DFT results

| compound | symmetry | system | functional | remark | work function Φ [eV] | measured |
|---|---|---|---|---|---|---|
| HfZr | P-6m2 | (11-20) surface, 7.9 Å film | WC | - | 3.21 | - |
| (001) cubic Ta4InTe4Se4 surface | F-43m | slab thickness = 16.8 Å | LDA | - | 4.90 | - |
| ordered TaAs0.5P0.5 | - | film with its surfaces parallel to the (010) planes, thickness ≈ 8 Å, indexed as {100} in the underlying tetragonal cell | PW91 | - | 4.73 | - |
| (10-11) hcp Fe surface | - | slab thickness = 9.3 Å | PBE | doubtful | 5.05 | Fe (α, Im-3m): work function = 4.5 eV (polycrystal, Richardson value with fitted prefactor, thermionic emission) |
| tetragonal Ti2AgIn intermetallic | P4mm | (110)-oriented surface, slab thickness = 9.3 Å | LDA | - | 4.36 | - |
| TaSnSe4 | P2/m | sheet, 2 layers | PBE+D3(BJ) | - | 5.30 | - |
| TaW3Si8 | Cmmm | (010) surface, 7.9 Å film | PBEsol | - | 4.45 | - |
| (100) tetragonal thorium copper silicide ThCu2Si2 surface | P4/nmm | slab thickness = 4.1 Å | r2SCAN | - | 4.10 | - |
| TiGeSi | C2/c | (100) surface, 4.2 Å film | PBE | - | 4.31 | - |
| monoclinic SrHf5 intermetallic | P2/m | (110)-oriented surface, slab thickness = 11.1 Å | r2SCAN | - | 2.87 | - |
| (001) β-Sn surface | I41/amd | slab thickness = 12.1 Å | PBE | - | 4.05 | Sn (β, tetragonal, I41/amd): work function = 4.38 eV (photoelectric) |
| (001) tetragonal tungsten germanide WGe2 surface | I4/mmm | slab thickness = 4.1 Å | WC | - | 4.57 | - |
| (001) fcc Cu surface | - | slab thickness = 14.3 Å | PBE | - | 4.66 | work function = 4.59 eV (fcc, single crystal, (001) face) |
| rhombohedral PdAu intermetallic | R-3m | (11-20)-oriented surface, slab thickness = 10.1 Å | PBE | - | 5.04 | - |
| (11-20) trigonal MgSiAs2 surface | P3m1 | slab thickness = 6.0 Å | PBEsol+D3(BJ) | - | 5.12 | - |
| (101) tetragonal strontium iron arsenide SrFe2As2 surface | I4/mmm | slab thickness = 11.3 Å | WC | doubtful | 4.19 | - |
| (11-20) rhombohedral manganese nickel telluride MnNiTe2 surface | R-3m | slab thickness = 7.6 Å | PBEsol | - | 4.58 | - |
| (11-20) trigonal Si2CGe surface | P3m1 | slab thickness = 5.3 Å | PBE | - | 5.11 | - |
| rutile VO2 | P42/mnm | (100) surface, 6.8 Å film | LDA | - | 5.80 | VO2 (P21/c): work function = 4.81 eV |
| (100) tetragonal In3NAs2 surface | I-4m2 | slab thickness = 6.1 Å | PBE | - | 4.55 | - |
| CoRuAl2 | P4/mmm | (110) surface, 4.1 Å film | PBEsol | - | 4.80 | - |
| trigonal hafnium zirconium tin selenide HfZrSnSe6 | P312 | 2D form, N = 3 layers | PBE | doubtful | 5.70 | - |
| (100) monoclinic ruthenium nickel silicide RuNiSi4 surface | C2/m | slab thickness = 6.2 Å | PBE | - | 5.02 | - |
| 1T-CoTe2 | - | 2D form, thickness 1 layer | vdW-DF-C09 | - | 4.84 | - |
| CoNiB2 | Amm2 | (010) surface, 5.7 Å film | PBEsol | - | 5.02 | - |
| MnPtSb | F-43m | (110) surface, 8.8 Å film | BLYP | - | 4.04 | - |
| cubic ScPdZnAl intermetallic | F-43m | (110)-oriented surface, slab thickness = 11.3 Å | PBEsol | - | 4.06 | - |
| cubic Co3Pt intermetallic | Pm-3m | (111)-oriented surface, slab thickness = 8.3 Å | PBEsol | - | 5.26 | - |
| HfTa2C3 | P-3m1 | (10-10) surface, 5.5 Å film | PBEsol | - | 4.61 | - |
| NiCuAl2 | P4/mmm | (110) surface, 8.2 Å film | PBE | - | 4.62 | - |
| Fe2AsCl | - | point defect Te_Cl in a sheet, with 11.1% tellurium | WC | doubtful | 5.26 | - |
| manganese zinc telluride MnZnTe2 | - | film with its surfaces parallel to the (10-10) planes, roughly 11 angstroms thick | PW91 | - | 4.85 | - |